{"formula": "isolated neutral O–Ta atom pair", "case": "lowest electronic state found, relative to the separate atoms", "xc": "scalar-relativistic LDA", "remark": "not checked against measurements", "pair potential V(r) at r = 0.5 Å [eV]": 849.1, "pair potential V(r) at r = 0.6 Å [eV]": 461.1, "pair potential V(r) at r = 0.7 Å [eV]": 253.5}
{"formula": "a free-standing (001) film of 4 cation layers cut from tetragonal (P42/nmc) ZrO2", "case": "indexed on a 3.6 × 3.6 × 5.2 Å cell, bare", "xc": "r2SCAN+rVV10", "remark": "the same calculation in HSE06 missed its lab check; the k-mesh can miss a band edge", "ionization energy from the bulk VBM averaged over both surfaces [eV]": 7.98}
{"formula": "an In dangling bond (backed by two As and one O) near the interface of HfO2 on In-terminated InAs(001)", "case": "0.3 Å into the InAs from interface 1, the upper cation-terminated (001) face of InAs against HfO2, total charge 0, reaction: In• + H2 → In-H + H", "xc": "r2SCAN + harmonic transition-state theory", "remark": "one path at one site in one model; the released atom ends up bonded, not free; an end point may not be fully relaxed; the path dips below its end; only H's modes are counted; no tunnelling; not checked against measurements", "hydrogen/deuterium rate ratio of the back reaction at 125 °C": 2.0, "hydrogen/deuterium rate ratio of the back reaction at 400 °C": 1.6}
{"formula": "bromine loss from adsorbed SiBrCl2 (SiBrCl2* → SiCl2* + Br*) on the Si/Ti-terminated C54-TiSi2(131) slab with bulk axes a < b < c", "xc": "rev-vdW-DF2", "remark": "not checked against measurements", "energy change of the surface reaction, each species adsorbed on its own [eV]": -1.10}